Calculations on Na₂Ge₂O₅ (sodium digermanate) (space group P2₁/c) (temperature: 300) with DFT (r2SCAN) yield a c-axis lattice thermal conductivity at 300 K from the Boltzmann transport equation with r2SCAN of 1.63 W/(m K). With DFT (r2SCAN), we obtain for the rubidium ytterbium beryllium iodide Rb₂YbBeI₆ (space group Cmc2₁) (temperature: 300) a c-axis lattice thermal conductivity at 300 K from the Boltzmann transport equation with r2SCAN of 0.25 W/(m K). Calculations on Sm3Ga5HfO14 (space group P3) (temperature: 300) with DFT (r2SCAN) yield a c-axis lattice thermal conductivity at 300 K from the Boltzmann transport equation with r2SCAN of 1.77 W/(m K). Calculations on the cesium palladium telluride CsPdTe₂ (space group Cmce) (temperature: 300) with r2SCAN+rVV10 yield a c-axis lattice thermal conductivity at 300 K from the Boltzmann transport equation with r2SCAN of 0.42 W/(m K). Calculations on K₂TlBi₂ intermetallic (space group Pnma) (temperature: 300) with r2SCAN+rVV10 yield a c-axis lattice thermal conductivity at 300 K from the Boltzmann transport equation with r2SCAN of 0.21 W/(m K). Calculations on RhBO₃ (space group R3̄c) (temperature: 300) with DFT (r2SCAN) yield a c-axis lattice thermal conductivity at 300 K from the Boltzmann transport equation with r2SCAN of 59.04 W/(m K). Calculations on the neodymium tantalum oxide Nd₃TaO₇ (space group C222₁) (temperature: 300) with DFT (r2SCAN) yield a c-axis lattice thermal conductivity at 300 K from the Boltzmann transport equation with r2SCAN of 4.21 W/(m K). With DFT (r2SCAN), we obtain for the strontium gallium arsenide SrGa₄As₄ (space group P3̄m1) (temperature: 300, grain: 50) a c-axis lattice thermal conductivity at 300 K from the Boltzmann transport equation with r2SCAN of 9.10 W/(m K) and a r2SCAN lattice thermal conductivity for 50 nm grains normalized to the bulk value at 300 K of 49 %. Calculations on the copper aluminum rhodium oxide Cu₂AlRhO₄ (space group P2/m) (temperature: 300) with DFT (r2SCAN) yield a c-axis lattice thermal conductivity at 300 K from the Boltzmann transport equation with r2SCAN of 53.23 W/(m K). With DFT (r2SCAN), we obtain for Au3NbTe4 (space group P-43m) (temperature: 300) a c-axis lattice thermal conductivity at 300 K from the Boltzmann transport equation with r2SCAN of 2.54 W/(m K). With r2SCAN+rVV10, we obtain for TmOI (space group P4/nmm) (temperature: 300) a c-axis lattice thermal conductivity at 300 K from the Boltzmann transport equation with r2SCAN of 0.66 W/(m K).